DFT results

Si hopping along O-Si⁴⁺-O at a Si(110)/SiO2 interface, model G (around 19: Si-O-Si 137° and 125°) at -3.0% strain | HSE06 | formation energy (reference: atom in c-Si) 3.48 eV | energy after the jump minus energy before -0.897 eV | migration barrier 1.46 eV
As moving along the O-Si⁴⁺-O linkage at the boundary of SiO₂ with (111)-oriented silicon (structure D, around site 3, 127° and 134° Si-O-Si bridges) | PET-MAD (a learned potential) | formation energy (reference: atom in c-Si) 2.99 eV | energy after the jump minus energy before 2.15 eV
Si⁴⁺→O→Al hop of Se in Al-substituted a-SiO₂ (Al on Si⁴⁺ site, model B, across no. 2, θ(Si–O–Si) = 117°) | HSE06 (CP2K, on a learned potential's structure) | formation energy (reference: atom in c-Si) -1.05 eV | energy after the jump minus energy before -0.923 eV
Si²⁺–O–Si³⁺ pathway for phosphorus migration across bridge 18 (Si–O–Si = 138°) at the model C Si(110)–SiO₂ interface | PET-MAD (a learned potential) | formation energy (reference: atom in c-Si) 3.77 eV | energy after the jump minus energy before 0.599 eV
B migration along the O–Si⁴⁺–O path at a thick Si(001)/SiO₂ interface under +4.0% strain (model F, around site 3, Si–O–Si angles 122° and 130°) | PET-MAD (a learned potential) | formation energy (reference: atom in c-Si) 3.10 eV | energy after the jump minus energy before -1.59 eV
C making the Si(0)-Si(+3)-O diffusion jump at the (110)-oriented Si/SiO₂ boundary subjected to -5.6% strain (structural model A, entry no. 8: 2.34 Å Si-Si bond, 134° Si-O-Si angle) | r2SCAN (VASP, relaxed, arrangements: 3) | formation energy (reference: atom in c-Si) 0.344 eV | energy after the jump minus energy before 4.17 eV
single lead atom migrating along the O–Si⁴⁺–O linkage around site 8 (Si–O–Si angles 129° and 153°) at the model A Si(110)–SiO₂ interface subjected to +5.0% strain | r2SCAN (CP2K, on a learned potential's structure) | formation energy (reference: atom in c-Si) 1.79 eV | energy after the jump minus energy before -0.939 eV
S hopping along O-Si⁴⁺-O in amorphous SiO2, model C (around 144: Si-O-Si 165° and 142°) | r2SCAN (VASP, on a learned potential's structure) | formation energy (reference: atom in c-Si) 2.12 eV | energy after the jump minus energy before -0.600 eV